formula & symmetry & system & theory & remark & EA [eV] \\
\hline
ordered MoS$_{1.25}$Se$_{0.5}$Te$_{0.25}$ & - & neutral antisite Te on the Se sublattice ($\mathrm{Te_{Se}}$) (site 2 of 2) in a sheet, calculated in a cell of 36 atoms & DFT-PBEsol & doubtful & 3.65 \\
ZrGeO$_4$ & P2$_1$/c, #14 & (010) face, 9.3 Å slab & DFT-HSE06 & - & 4.08 \\
CaTlTeI & - & sheet & DFT (LDA) & doubtful & 3.96 \\
Ga$_4$AlN$_3$P$_2$ & C2, #5 & (100) face, 7.7 Å slab & DFT-PBEsol & doubtful: the cells may differ in a second way, such as a distortion that only some of them made, so their differences needn't come from the stated change & 4.76 \\
SbSeCl & C2/m, #12 & nanosheet, 1 layer thick & r2SCAN+D3(BJ) & - & 4.77 \\
BaSrZn2SiSn & P3m1 & (11-20) surface, 8.9 Å film & DFT-r2SCAN & - & 2.98 \\
ordered In$_{0.5}$Ga$_{0.5}$S & C2/c, #15 & (010) face, 11.9 Å slab & DFT (LDA) & - & 5.38 \\
YHOS & P2$_1$/m, #11 & (010) face, 3.9 Å slab & SCAN+rVV10 & - & 1.81 \\
KNa$_2$P & Pmmn, #59 & (010) face, 12.8 Å slab & DFT-HSE06 & - & 1.98 \\
Ca$_2$MnI$_6$ & R$\bar{3}$, #148 & nanosheet, 1 layer thick & DFT-HSE06 & - & 2.77 \\
Ba$_2$PdPH & P2$_1$/m, #11 & (010) face, 6.6 Å slab & DFT (LDA) & - & 2.11 \\
SrPtWO$_6$ & P312, #149 & (11$\bar{2}$0) face, 5.2 Å slab & DFT-r2SCAN & doubtful: a missing or small moment may come from starting with too little spin, or none & 5.89 \\